Computed values

CsK3Mg2Sn2 (Pm) by r2SCAN => electron density of states mass 0.39 m_e, effective density of conduction states at 300 K 6e+18 per cm³, distance to the next conduction band 0.24 eV, hole mass 1.6 m_e, hole density of states mass 2.9 m_e, effective density of valence states at 300 K 1.2e+20 per cm³
lithium disilicate (Ccc2) by r2SCAN => electron density of states mass 0.56 m_e, effective density of conduction states at 300 K 1e+19 per cm³, distance to the next conduction band 2.52 eV, hole mass 6.7 m_e, hole density of states mass 12 m_e, effective density of valence states at 300 K 1e+21 per cm³
V$_{4}$TiCoO$_{12}$ (C2) by r2SCAN+U => electron density of states mass 2.6 m_e, effective density of conduction states at 300 K 1e+20 per cm³, distance to the next conduction band of its spin 0.07 eV, distance to the conduction bottom of the other spin 0.36 eV, hole mass 9.5 m_e, hole density of states mass 7.3 m_e
La5FeRe3O16 (P-1) by r2SCAN+U => electron density of states mass 6.2 m_e, effective density of conduction states at 300 K 3.9e+20 per cm³, distance to the next conduction band of its spin 0.01 eV, distance to the conduction bottom of the other spin 0.05 eV, hole mass 5.8 m_e, hole density of states mass 2.8 m_e
HfDy$_{3}$Na$_{3}$S$_{8}$ (R-3m) by r2SCAN => electron density of states mass 0.71 m_e, effective density of conduction states at 300 K 1.5e+19 per cm³, distance to the next conduction band 0.17 eV, hole mass 0.92 m_e, hole density of states mass 2.2 m_e, effective density of valence states at 300 K 8e+19 per cm³
Pt$_{2}$CoK$_{2}$O$_{6}$ (C2/m) by r2SCAN+U => electron density of states mass 3.3 m_e, effective density of conduction states at 300 K 1.5e+20 per cm³, distance to the next conduction band of its spin 0.48 eV, distance to the conduction bottom of the other spin 0.00 eV, hole mass 9.0 m_e, hole density of states mass 8.1 m_e
NiCoTe$_{2}$O$_{6}$ (C2) by r2SCAN+U => electron density of states mass 1.0 m_e, effective density of conduction states at 300 K 2.7e+19 per cm³, distance to the next conduction band of its spin 0.74 eV, distance to the conduction bottom of the other spin 0.24 eV, hole mass 2.5 m_e, hole density of states mass 1.6 m_e
Gd3BiSn4O14 (R-3m) by r2SCAN => electron density of states mass 0.41 m_e, effective density of conduction states at 300 K 6.5e+18 per cm³, distance to the next conduction band of its spin 0.64 eV, distance to the conduction bottom of the other spin 0.03 eV, hole mass 2.5 m_e, hole density of states mass 4.3 m_e
nickel disulfide (Pnnm) by r2SCAN => electron density of states mass 3.5 m_e, effective density of conduction states at 300 K 1.7e+20 per cm³, distance to the next conduction band of its spin 0.23 eV, hole mass 0.57 m_e, hole density of states mass 1.7 m_e, effective density of valence states at 300 K 5.5e+19 per cm³
C$_{4}$H$_{14}$B$_{5}$NO$_{11}$ (P-1) by r2SCAN+rVV10 => electron density of states mass 0.92 m_e, effective density of conduction states at 300 K 2.2e+19 per cm³, distance to the next conduction band 0.95 eV, hole mass 41 m_e, hole density of states mass 15 m_e, effective density of valence states at 300 K 1.5e+21 per cm³
ZrNa$_{2}$TeSe$_{2}$ (C2/m) by r2SCAN+rVV10 => electron density of states mass 2.9 m_e, effective density of conduction states at 300 K 1.3e+20 per cm³, distance to the next conduction band 0.06 eV, hole mass 0.52 m_e, hole density of states mass 0.55 m_e, effective density of valence states at 300 K 1e+19 per cm³
CaY2SnO6 (R-3) by r2SCAN => electron density of states mass 0.45 m_e, effective density of conduction states at 300 K 7.7e+18 per cm³, distance to the next conduction band 1.04 eV, hole mass 2.1 m_e, hole density of states mass 4.5 m_e, effective density of valence states at 300 K 2.4e+20 per cm³
CeBa$_{2}$RbBr$_{8}$ (P2/m) by r2SCAN+U => electron density of states mass 20 m_e, effective density of conduction states at 300 K 2.3e+21 per cm³, distance to the next conduction band of its spin 0.00 eV, distance to the conduction bottom of the other spin 0.87 eV, hole density of states mass 18 m_e, effective density of valence states at 300 K 1.8e+21 per cm³
VNbLaO$_{6}$ (C2) by r2SCAN+U => electron density of states mass 16 m_e, effective density of conduction states at 300 K 1.6e+21 per cm³, distance to the next conduction band of its spin 0.02 eV, distance to the conduction bottom of the other spin 0.66 eV, hole mass 11 m_e, hole density of states mass 14 m_e
C$_{18}$H$_{16}$O$_{3}$ (P-1) by r2SCAN+rVV10 => electron density of states mass 10 m_e, effective density of conduction states at 300 K 8.2e+20 per cm³, distance to the next conduction band 0.00 eV, hole mass 33 m_e, hole density of states mass 15 m_e, effective density of valence states at 300 K 1.4e+21 per cm³
Mg$_{3}$Mo$_{2}$O$_{11}$Se (P-1) by r2SCAN => electron density of states mass 9.8 m_e, effective density of conduction states at 300 K 7.7e+20 per cm³, distance to the next conduction band 0.05 eV, hole mass 21 m_e, hole density of states mass 13 m_e, effective density of valence states at 300 K 1.2e+21 per cm³
Np$_{3}$CdCs$_{2}$S$_{8}$ (Cm) by r2SCAN+rVV10 => electron density of states mass 16 m_e, effective density of conduction states at 300 K 1.6e+21 per cm³, distance to the next conduction band of its spin 0.04 eV, hole density of states mass 15 m_e, effective density of valence states at 300 K 1.4e+21 per cm³, distance to the next valence band of its spin 0.07 eV
åkermanite (dicalcium magnesium disilicate) by r2SCAN => electron density of states mass 0.50 m_e, effective density of conduction states at 300 K 9e+18 per cm³, distance to the next conduction band 1.42 eV, hole mass 4.2 m_e, hole density of states mass 7.2 m_e, effective density of valence states at 300 K 4.8e+20 per cm³
HgAg$_{2}$GeS$_{4}$ (I-42m) by r2SCAN => electron density of states mass 0.12 m_e, effective density of conduction states at 300 K 1.1e+18 per cm³, distance to the next conduction band 2.43 eV, hole mass 0.95 m_e, hole density of states mass 1.9 m_e, effective density of valence states at 300 K 6.8e+19 per cm³
MgSr$_{2}$BaSe$_{4}$ (Cmcm) by r2SCAN+rVV10 => electron density of states mass 0.47 m_e, effective density of conduction states at 300 K 8.2e+18 per cm³, distance to the next conduction band 0.23 eV, hole mass 1.1 m_e, hole density of states mass 1.2 m_e, effective density of valence states at 300 K 3.2e+19 per cm³
FeZnBaF$_{7}$ (P2$_{1}$/c) by r2SCAN+U => electron density of states mass 43 m_e, effective density of conduction states at 300 K 7e+21 per cm³, distance to the next conduction band of its spin 0.00 eV, hole mass 23 m_e, hole density of states mass 15 m_e, effective density of valence states at 300 K 1.5e+21 per cm³
CoBa$_{3}$O$_{4}$ (C2/c) by r2SCAN+U => electron density of states mass 5.9 m_e, effective density of conduction states at 300 K 3.6e+20 per cm³, distance to the next conduction band of its spin 0.00 eV, distance to the conduction bottom of the other spin 0.08 eV, hole mass 6.1 m_e, hole density of states mass 4.6 m_e
PtTl$_{2}$Rb$_{2}$O$_{6}$ (C2/m) by r2SCAN => electron density of states mass 0.61 m_e, effective density of conduction states at 300 K 1.2e+19 per cm³, distance to the next conduction band 1.81 eV, hole mass 2.7 m_e, hole density of states mass 4.6 m_e, effective density of valence states at 300 K 2.5e+20 per cm³
Cs2SrCrI6 (C2/m) by r2SCAN+U+rVV10 => electron density of states mass 4.5 m_e, effective density of conduction states at 300 K 2.4e+20 per cm³, distance to the next conduction band of its spin 2.45 eV, distance to the conduction bottom of the other spin 1.82 eV, hole mass 4.0 m_e, hole density of states mass 2.6 m_e
K3PuP2S8 (P21/c) by r2SCAN+rVV10 => electron density of states mass 11 m_e, effective density of conduction states at 300 K 9.8e+20 per cm³, distance to the next conduction band of its spin 0.09 eV, hole mass 18 m_e, hole density of states mass 6.7 m_e, effective density of valence states at 300 K 4.4e+20 per cm³
TlRuV2O8 (C2/m) by r2SCAN => electron density of states mass 3.9 m_e, effective density of conduction states at 300 K 2e+20 per cm³, distance to the next conduction band of its spin 0.21 eV, hole mass 3.4 m_e, hole density of states mass 5.8 m_e, effective density of valence states at 300 K 3.5e+20 per cm³
TaNaSiO$_{5}$ (C2/c) by r2SCAN => electron density of states mass 2.8 m_e, effective density of conduction states at 300 K 1.2e+20 per cm³, distance to the next conduction band 0.20 eV, hole mass 4.7 m_e, hole density of states mass 11 m_e, effective density of valence states at 300 K 9.4e+20 per cm³
PuPb$_{2}$TlBr$_{8}$ (P2/m) by r2SCAN+rVV10 => electron density of states mass 7.9 m_e, effective density of conduction states at 300 K 5.5e+20 per cm³, distance to the next conduction band of its spin 0.00 eV, distance to the conduction bottom of the other spin 1.32 eV, hole density of states mass 13 m_e, effective density of valence states at 300 K 1.2e+21 per cm³
Tl4CePu3S8 (R-3m) by r2SCAN+rVV10 => electron density of states mass 9.9 m_e, effective density of conduction states at 300 K 7.8e+20 per cm³, distance to the next conduction band of its spin 0.00 eV, distance to the conduction bottom of the other spin 0.82 eV, hole density of states mass 12 m_e, effective density of valence states at 300 K 1.1e+21 per cm³
LaTlTeSe (R3m) by r2SCAN+rVV10 => electron density of states mass 2.9 m_e, effective density of conduction states at 300 K 1.2e+20 per cm³, distance to the next conduction band 0.39 eV, hole mass 0.33 m_e, hole density of states mass 0.33 m_e, effective density of valence states at 300 K 4.7e+18 per cm³
P2Se (C2/m) by r2SCAN+rVV10 => electron density of states mass 2.4 m_e, effective density of conduction states at 300 K 9.4e+19 per cm³, distance to the next conduction band 0.58 eV, hole mass 0.51 m_e, hole density of states mass 0.87 m_e, effective density of valence states at 300 K 2e+19 per cm³
AgCaCl$_{3}$ (C2/m) by r2SCAN+rVV10 => electron density of states mass 0.59 m_e, effective density of conduction states at 300 K 1.1e+19 per cm³, distance to the next conduction band 1.94 eV, hole mass 8.9 m_e, hole density of states mass 15 m_e, effective density of valence states at 300 K 1.5e+21 per cm³